zinc-blende cadmium(II) telluride (space group F4̄3m, No. 216), complex of a Te vacancy and the H interstitial, defect charge of -1
functional: DFT (r2SCAN)
remark: such values missed their lab check, which had only other elements
mean initial-state Cd 3d binding energy shift of 2 atoms at 2.2 Å from the defect centre, relative to the pristine crystal: -0.15 eV
mean initial-state Cd 3d binding energy shift of 2 atoms at 2.8 Å from the defect centre, relative to the pristine crystal: -0.57 eV
mean initial-state Te 3d binding energy shift of 4 atoms at 4.2 Å from the defect centre, relative to the pristine crystal: -0.24 eV
initial-state Te 3d core-level binding energy shift relative to the pristine crystal, averaged over 2 atoms at 4.3 Å from the defect center (lower value of 2 inequivalent site types at that distance): -0.29 eV
initial-state Te 3d core-level binding energy shift relative to the pristine crystal for an atom 4.3 Å from the defect center (higher value of 2 inequivalent site types at that distance): -0.16 eV
initial-state Te 3d BE shift vs. pristine bulk (one atom, 4.4 Å from defect center): -0.16 eV